At the HISS level, a Si vacancy near the SiO₂/Si₀.₇₅Ge₀.₂₅(001) interface (Si₀.₇₅Ge₀.₂₅ strained to Si) (Si₀.₇₅Ge₀.₂₅ side, 2.2 Å from interface 1, Ge_1Si_3 site, E_F at Si₀.₇₅Ge₀.₂₅ VBM, Si chemical potential from Si) (remark: one site in one model; includes a wider rearrangement of the stack; the carrier is trapped on other atoms nearby; its rebonding leaves an atom further out short of a bond; not converged with the cell's size; not checked against measurements) shows a formation energy, charge state -1 of 3.34 eV.
At the optB88-vdW//rev-vdW-DF2 level, Al/Ru-terminated RuAl(110) with adsorbed CH₃C(CH)O (remark: the same calculation in rev-vdW-DF2 missed its lab check) shows a ΔE_f (vs. CH₄(g), H₂O(g), H₂(g)) of 1.95 eV.
At the optB88-vdW//rev-vdW-DF2 level, Ni(PF₃) adspecies on the Al termination of Ni₂Al₃(10-11) (remark: the same calculation in rev-vdW-DF2 missed its lab check) shows an E_form using solid Ni and HF, PH₃ and H₂ gases as references of -3.30 eV.
At the r²SCAN+rVV10//rev-vdW-DF2 level, CH₂CHCH₂ on the Ni-terminated (100) surface of δ-Ni₂Si (axes b < a < c) bearing 1.9 Cl atoms per nm² (cell cross-section 1.05 nm^2) (remark: the same calculation in rev-vdW-DF2 missed its lab check on clean surfaces) shows a formation energy relative to CH₄(g) and H₂(g) of 2.24 eV and a weakening of adsorption relative to the clean surface (positive if weaker) of 0.07 eV.